At the HSE06 hybrid DFT level, Ca$_2$SnO$_4$ (space group Pbam, no. 55) shows a HSE06 Fermi surface complexity factor for electrons of 1, a HSE06 electron effective mass along the lightest direction of 0.32 m_e, a largest principal electron effective mass (HSE06) of 0.46 m_e, a HSE06 minimum direct CB1–CB2 splitting near the CBM of 1.42 eV, an assured electron complexity factor (HSE06) of 1 and an assured electron density-of-states effective mass (HSE06) of 0.39 m_e. At the r2SCAN+rVV10 level, orthorhombic yttrium orthoaluminate (100) deposited on orthorhombic dicalcium silicide (011) shows a work of interfacial separation of 1.42 J m-2, a shortest nearest-neighbour distance across the interface of 2.18 Å and an interfacial dipole shift of 0.135 eV. According to r2SCAN+rVV10, I4/mcm Mo5Si3(101) on Fm-3m LaMg3(110) has a work of interfacial separation of 2.75 J m-2, a shortest nearest-neighbour distance across the interface of 2.59 Å and a contact potential difference (CPD) of 0.844 eV. At the r2SCAN+rVV10 level, hexagonal tungsten diselenide (0001) deposited on PuBr3-type dysprosium chloride (021) shows a work of interfacial separation of 0.133 J m-2, a shortest nearest-neighbour distance across the interface of 3.33 Å and an interfacial dipole shift of 0.0299 eV. According to r2SCAN+rVV10 with HSE06 band edges, trigonal hafnium ditelluride (0001) on top of zircon-type hafnium silicate (100) (remark: this method failed a lab check: a barrier's change between two metals on one substrate) has a Schottky barrier to the conduction band of 2.98 eV and a Schottky barrier to the valence band of 4.31 eV. At the r2SCAN+rVV10 level, the scandium (0001)–lanthanum scandate (001) interface shows an interface spacing of 1.33 Å. At the r2SCAN+rVV10 with HSE06 band edges level, silica (100) (P4$_1$2$_1$2) covered by cubic SnF$_3$ (110) shows a barrier height for holes going from SnF$_3$ to SiO$_2$ of 1.56 eV and a barrier height for electrons going from SiO$_2$ to SnF$_3$ of -2.03 eV. According to r2SCAN+rVV10 with HSE06 band edges, cuprite cuprous oxide (110) covered by cubic cesium bromide (110) has a barrier height for holes going from CsBr to Cu$_2$O of -2.35 eV and a barrier height for electrons going from Cu$_2$O to CsBr of 1.27 eV.